Compound  Space group  Case  Method  Remark  Shortest Ti–neighbor distance in the first coordination shell [Å]  d_max from Ti to its first coordination shell [Å]
TiNb₄  C2/m  -  r2SCAN meta-GGA  -  2.820  3.278
ZrTiN₂  C2  -  r2SCAN meta-GGA  -  2.114  2.268
TiSnSSe3  Cm  -  r2SCAN+D3(BJ)  -  2.409  2.632
HfTiBr₆  P3̄1m  +4.5% (112̄0) biaxial strain, out-of-plane dimension fixed  r2SCAN+D3(BJ)  doubtful: the run may have ended in a false, metastable or unconverged electronic or spin state  2.632  2.636
Ti₃Co₇  C2/m  -  r2SCAN meta-GGA  -  2.387  2.834
Cr₂TiTe₂Se₂  Cm  -  DFT (PBEsol)  -  2.542  2.810
ZrTiTe4  P2/m  -  r2SCAN+D3(BJ)  -  2.787  2.800
TiVN₂  C2/m  -  r2SCAN meta-GGA  -  2.020  2.141
TiMo₃N₄  P2/m  -  r2SCAN meta-GGA  -  2.135  2.149
TiNb₄N₅  C2/m  -  r2SCAN meta-GGA  -  2.094  2.116